Calculated properties

Crystal & System & Method & Remark & Net s spin on the atom (in its PAW sphere) [electrons] & Net p spin on the atom (in its PAW sphere) [electrons] & Net d spin on the atom (in its PAW sphere) [electrons] \\
\hline
low-density a-InGaZnO$_4$ model with ρ = 5.24 g·cm⁻³ & In atom (neighbours O at 2.10, 2.10, 2.12, 2.19 and 2.23 Å; nearest metal Zn at 2.98 Å; 3.66 Å from the defect) at an O vacancy holding one H (charge 0; as H on metal; the missing O was bonded to 1 In, 1 Ga and 1 Zn; nearest metals Zn at 1.9 Å, In at 2.3 Å, Ga at 3.2 Å, In at 3.7 Å and In at 3.8 Å) & HSE06 on r2SCAN geometries & a learned potential made the glass; it may ionize in a larger cell; this form is never the stable one in HSE06 & 0.018 & 0.004 & 0.000 \\